When V on Ru's site in amorphous Ru46W28N26 (mean over sites) is calculated with PBEsol on r2SCAN geometries (remark: not checked against measurements; a learned potential made the glass; other atoms move most in some hops; some hops don't start from their lowest state; some hops differ from the host atom's; only 2 sites gave a value; sites were chosen for an easy hop of the host's atom), the Ea(vacancy hop) − Ea(Ru self-hop), from barrier difference minus vacancy binding is -0.59 eV.

We ran DFT-r2SCAN on Ga at an Ru site in a-Ru70Ta30 (avg. over sites) (remark: this method missed its lab check; a learned potential made the glass; sites were chosen for an easy hop of the host's atom) and found that its Ea(vacancy hop) − Ea(Ru self-hop), from barrier difference minus vacancy binding is -0.51 eV.